Formula	Case	Theory	Remark	Result
a-InGaZnO (In:Ga:Zn = 1:4:1)	O atom (bonded to 3 Ga; 2.63 Å from the defect) at an O vacancy (charge 0; the missing O was bonded to 3 Ga; nearest metals Ga at 1.4 Å, Ga at 1.7 Å, Ga at 2.0 Å, Ga at 3.3 Å and Ga at 3.7 Å)	r²SCAN	such values missed their lab check; a learned potential made the glass; includes a lasting rearrangement of the glass	quadrupole coupling C_Q of ¹⁷O 4.82 MHz; field-gradient asymmetry η 0.33
the first transition state in the aqueous cleavage of the Si-Ge bond of SiH(OH)2-GeH3 (a cluster model of SiGe) by acid hydrolysis with H3O⁺	3 further explicit waters, etchant at 1 mol/L, direct path with no adduct; at this point: Si-O forms, Si-Ge breaks and H transfer	B3LYP-D4/C-PCM	-	Si-Ge distance (bond to the leaving group) 3.147 Å; magnitude of the imaginary frequency 99 cm-1; Si-O distance (forming bond) 1.700 Å; angle between the forming bond and the bond to the leaving group 180 degrees